DFT results

According to GGA-PBE, W6Cr7 (R-3m) (+0.75% biaxial strain in the (0001) plane) has a strain energy per atom of 2.352 meV atom⁻¹ and a mean biaxial stress (tension positive) of 3.792 GPa.
At the GGA-PBE level, NiGa2O4 (R3m) (+0.75% uniaxial strain along [0001]) shows a unit cell dimension a of 5.930 Å, a unit cell dimension c of 14.68 Å, a ρ of 5.841 g cm⁻³, an average nearest-neighbor distance of 1.960 Å, a shortest Ni–neighbor distance in the first coordination shell of 1.951 Å and a longest center-to-vertex distance in the Ni coordination polyhedron of 2.103 Å.
At the GGA-PBE level, HfNbN$_{2}$ (P$\bar{6}$m2, #187) shows a DOS within ~0.2 eV of E$_{F}$ of 0.341 states/eV per atom and a mean magnitude of the group velocity on the Fermi surface of 4.659 10⁵ m/s.
At the PBE+U level, LiCoNiF$_{6}$ (P4$_{2}$nm, #102) shows a net spin moment of 0.00 μB/atom.
At the GGA-PBE level, MnFe7N2 (P4/mmm) shows a formation energy per atom of -0.02 eV/atom.
At the MACE-MPA-0 (machine-learned potential) level, a sheet of WMoSe$_{4}$ (+3% biaxial strain in its plane) shows a frequency of the lowest Γ-point optical mode (negative values denote imaginary frequencies) of 89.36 cm⁻¹.
According to GGA-PBE, ZrRu2Nb2N5 (Imm2) (at 15 GPa) has a volume per atom of 10.1 Å³/atom.
According to PBE+D3, In2Si2O7 (C2/m) (+2.4% uniaxial strain along [100], other dimensions held) has a strain energy per atom of 5.549 meV atom⁻¹ and a longitudinal stress in uniaxial tension (+) or compression (−) of 5.765 GPa.
At the GGA-PBE level, KRbMn2F6 (Fm-3m) (+0.75% biaxial strain in the (001) plane) shows a net spin moment of 0.00 μB/atom.
At the GGA-PBE level, WMoP2As2 (Cm) shows a DOS within ~0.2 eV of E$_{F}$ of 0.183 states/eV per atom.
At the r²SCAN level, TiGe (F-43m) (on the lattice of SnGe) shows a Hill-averaged Poisson ratio of 0.415, a polycrystalline longitudinal elastic wave velocity v$_{l}$ of 3.505 km/s, a transverse wave speed c$_{T}$ in a polycrystalline solid of 1.335 km/s and a Debye characteristic temperature from elastic data of 147.1 K.
According to GGA-PBEsol, In$_{2}$GeSiO$_{7}$ (Cm, #8) (-1.6% biaxial strain in the (100) plane) has a longest center-to-vertex distance in the Ge coordination polyhedron of 1.752 Å and a strain perpendicular to the (100) plane of 1.651 %.
According to PET-OMat-S (machine-learned potential), RuSi$_{2}$ (Fm$\bar{3}$m, #225) (remark: without LO-TO splitting) has a highest Γ-point phonon frequency of 290 cm⁻¹.
At the r²SCAN level, Cu$_{3}$Co$_{2}$Ni (P$\bar{3}$m1, #164) shows a volume per atom of 11.3 Å³/atom.
According to GGA-PBEsol, HfCO$_{4}$ (Pmmm, #47) (at 5 GPa) has a volume per atom of 9.7 Å³/atom.
At the r²SCAN level, CuAu-I ordered InGaAs$_{2}$ (+0.8% biaxial strain in the (001) plane) shows a strain perpendicular to the (001) plane of -0.776 %.